DFT results

Task: estimate the HSE06 ΔSCF on r²SCAN+rVV10 geometries result for a W atom (in C6O5W; bonded to 6 C, and to Ga of the surface) of reacted W(CO)6 (split into C6O5W (on Ga and N) and O (on Ga)) on bare GaN(10-10) (coverage 1.01 per nm²) (remark: its lab check passed, but had no case like this; its calibration, in a metal, may not carry over; other products may be lower; less sure for a transition metal in a compound).
Answer: W 4f7/2 core ionization energy (relative to the vacuum level of the surface with no adsorbate, calibrated using one experimental peak) 36.49 eV

Task: estimate the RPBE ΔSCF on r²SCAN+rVV10 geometries result for a surface W atom (bonded to O and 10 W, and to O of the adsorbate; 1.0 Å below the adsorbate-free surface's top heavy atom; one of 2 alike) beside the adsorbed product of the step MoO2Cl2 → MoO2Cl* + Cl* on W(110)-(2×1)-O (θ = 1/2, 3-fold hollow sites) (adsorption density 0.88 nm⁻²) (remark: its lab check passed, but had no case like this; the product may have lower forms).
Answer: binding energy of the W 4f7/2 photoemission line (zero at the Fermi level, calibrated using one measured line) 31.76 eV and W 4f7/2 binding energy shift relative to the substrate peak 0.37 eV

Task: estimate the PBEsol ΔSCF on r²SCAN+rVV10 geometries result for a W atom (in F5W; bonded to 5 F, and to O of the surface) of the adsorbed product of the step O-H* + WF6 → O-WF5* + HF on (010)-oriented β-Ga₂O₃ with a hydroxylated surface (terminal OH: 5.8 × 10¹⁴ cm⁻², bridging OH: 5.8 × 10¹⁴ cm⁻²) (adsorption density 0.73 nm⁻²) (remark: its lab check passed, but had no case like this; its calibration, in a metal, may not carry over; the product may have lower forms; less sure, as electrons probably drifted into a level that the hole pulls down; functionals disagree widely; less sure for a transition metal in a compound).
Answer: W 4f7/2 core ionization energy (relative to the vacuum level of the surface with no adsorbate, calibrated using one experimental peak) 41.83 eV

Task: estimate the PBEsol ΔSCF on r²SCAN+rVV10 geometries result for a W atom (in Cl3W; bonded to 3 Cl, and to 4 Rh of the surface) of the adsorbed product of the step WCl4* → WCl3* + Cl* (earlier: WCl5 dissociates at its bond to Cl) on clean Rh(111) surface (adsorption density 1.01 nm⁻²) (remark: its lab check passed, but had no case like this; its calibration, in a metal, may not carry over; the product may have lower forms; less sure for a transition metal in a compound).
Answer: binding energy of the W 4f7/2 photoemission line (zero at the Fermi level, calibrated using one measured line) 32.30 eV